With mBJ, we obtain for CaMgIn₂I₆ (No. 6) (remark: doubtful) a mean electron effective mass of 0.61 electron masses.
With r²SCAN, we obtain for KCuS (No. 63) a mean electron effective mass of 0.20 electron masses.
Calculations on ordered In₀.₂Al₀.₈P₀.₆As₀.₄ (No. 160) with r²SCAN yield a mean electron effective mass of 0.34 electron masses.
Calculations on BaZnOSe (No. 156) with mTASK yield a mean electron effective mass of 0.25 electron masses.
Calculations on ordered Sc₀.₂₅In₀.₂₅Al₀.₅N (No. 8) with LDA yield a mean electron effective mass of 0.60 electron masses.
With PBEsol, we obtain for Sr₃PBr₃ (No. 221) a mean electron effective mass of 0.38 electron masses.
Calculations on TeSnO4 (P213) with r²SCAN yield a mean electron effective mass of 0.96 electron masses.
Calculations on ordered In₀.₂₅Ga₀.₅Al₀.₂₅Sb₀.₇₅As₀.₂₅ (No. 1) with r²SCAN yield a mean electron effective mass of 0.05 electron masses.
Calculations on Ba₂TiGeO₆ (No. 225) with OFR2 yield a mean electron effective mass of 0.47 electron masses.
With rMS-RPBEl, we obtain for Sr₂SiO₄ (No. 139) a mean electron effective mass of 0.39 electron masses.
Calculations on MgGeSb₂O₈ (No. 12) with PBEsol yield a mean electron effective mass of 0.29 electron masses.
Calculations on In6PAs5 (C222) with r²SCAN (remark: doubtful: the gap is so narrow that the bands may be inverted) yield a mean electron effective mass of 0.02 electron masses.
With TASK, we obtain for ordered PbHf₀.₅Zr₀.₅O₃ (No. 44) a mean electron effective mass of 0.45 electron masses.
With HSE06, we obtain for ordered Sn₀.₂₅Ge₀.₁₂₅Si₀.₆₂₅ (No. 35) a mean electron effective mass of 0.42 electron masses.
Calculations on MgZn2Se3 (P-4m2) with r²SCAN yield a mean electron effective mass of 0.16 electron masses.
With rVV10, we obtain for ScGeSbS₄ (No. 160) (remark: doubtful) a mean electron effective mass of 0.92 electron masses.
Calculations on ordered RbKSe₀.₅S₀.₅ (No. 31) with r²SCAN yield a mean electron effective mass of 0.30 electron masses.
Calculations on RbCdP (No. 194) with r²SCAN+rVV10+SOC yield a mean electron effective mass of 0.08 electron masses.
With r²SCAN+D3(BJ), we obtain for ScAlBi2O6 (Cm) a mean electron effective mass of 0.85 electron masses.
Calculations on SrMgNI (No. 164) with r²SCAN yield a mean electron effective mass of 0.23 electron masses.
With r²SCAN, we obtain for PbSi₇C₈ (No. 216) a mean electron effective mass of 0.45 electron masses.
With BEEF-vdW, we obtain for Ba2Ga4Te3Se5 (Pm) a mean electron effective mass of 0.36 electron masses.
With WC, we obtain for Rb₃LuCl₆ (No. 148) a mean electron effective mass of 0.46 electron masses.
With PBEsol, we obtain for KAlTe₂ (No. 122) a mean electron effective mass of 0.23 electron masses.
With LAK, we obtain for ordered AlP₀.₇₅As₀.₂₅ (No. 160) a mean electron effective mass of 0.35 electron masses.
With PBEsol, we obtain for LiLa₂NbO₆ (No. 146) (remark: doubtful) a mean electron effective mass of 2.09 electron masses.
Calculations on NaTlCaS₂ (No. 12) with r²SCAN+SOC (remark: doubtful) yield a mean electron effective mass of 1.35 electron masses.
Calculations on CdBe₄S₄Se (No. 160) with r²SCAN yield a mean electron effective mass of 0.59 electron masses.
With LAK, we obtain for Pb₃SnTe₄ (No. 12) (remark: doubtful) a mean electron effective mass of 0.16 electron masses.
Calculations on ordered CdAs₀.₇₅P₁.₂₅ (No. 3) with GLLB-SC yield a mean electron effective mass of 0.27 electron masses.
Calculations on YInS₂ (No. 166) with r²SCAN yield a mean electron effective mass of 1.06 electron masses.
Calculations on ordered Sc₀.₂₅In₀.₅Al₀.₂₅N (No. 25) with MS-PBEl yield a mean electron effective mass of 0.15 electron masses.